We ran r²SCAN+U on V17SiO45 (space group Cm) and found that its mean atomic volume is 12.4 Å³ per atom. We ran r2SCAN on Zr5N6 (space group C2/m) and found that its mean atomic volume is 13.0 Å³ per atom. When ZnAl2SiAs4 (space group I-42m) is calculated with HSE06, the mean atomic volume is 22.3 Å³ per atom. We ran r²SCAN+rVV10 on NH4Mo7S14·3NH3 (space group P3) and found that its mean atomic volume is 15.3 Å³ per atom. When Ba3BeO3(O2) (space group P21) is calculated with PBEsol, the mean atomic volume is 18.0 Å³ per atom. When VRe3N2 (space group P-6m2) is calculated with r2SCAN, the mean atomic volume is 11.0 Å³ per atom. When Mg6Zn14UTe3O32 (space group C2) is calculated with HSE06, the mean atomic volume is 11.3 Å³ per atom. When MnNi3Al4 (space group Cmmm) is calculated with r2SCAN, the mean atomic volume is 12.3 Å³ per atom. We ran r2SCAN on HfTi5CN5 (space group P3m1) (NM calculation) and found that its mean atomic volume is 10.0 Å³ per atom. We ran HSEsol on Cs17Pr18CuS36 (space group Amm2) and found that its mean atomic volume is 30.7 Å³ per atom. We ran HSE06 on Rb2CuSbSe4 (space group I-4) and found that its mean atomic volume is 32.3 Å³ per atom. When MoB4 (molybdenum tetraboride) (space group R-3m) is calculated with r2SCAN, the mean atomic volume is 8.3 Å³ per atom. When Sr7Cu24CdO32 (space group Cmmm) is calculated with r²SCAN+U, the mean atomic volume is 13.1 Å³ per atom. When ReNiSiP (space group Pmn21) is calculated with r2SCAN, the mean atomic volume is 13.0 Å³ per atom. When SrLaAlSiO6 (space group F-43m) is calculated with r2SCAN, the mean atomic volume is 10.4 Å³ per atom. When SrBeF4 (strontium fluoroberyllate) (space group I41/amd) is calculated with r2SCAN, the mean atomic volume is 13.7 Å³ per atom. We ran r²SCANh on Zn15SnP8N24 (space group P1) and found that its mean atomic volume is 10.6 Å³ per atom. When CuInI2 (space group I-42d) is calculated with HSE06+D3, the mean atomic volume is 31.1 Å³ per atom. When MnFe2B3 (space group Pmma) is calculated with r2SCAN, the mean atomic volume is 8.6 Å³ per atom. When ZrCo2Be2 (space group C2/m) is calculated with r2SCAN, the mean atomic volume is 12.0 Å³ per atom. We ran r2SCAN on Hf2Hg (space group P63/mmc) and found that its mean atomic volume is 22.1 Å³ per atom. We ran r²SCAN+U on Sc7W3O20 (space group P21212) and found that its mean atomic volume is 11.7 Å³ per atom. When Y(SeH)Se (space group Pmn21) is calculated with r2SCAN, the mean atomic volume is 23.6 Å³ per atom. We ran HSEsol on Sr2GeSiP4 (space group I-4) and found that its mean atomic volume is 22.9 Å³ per atom.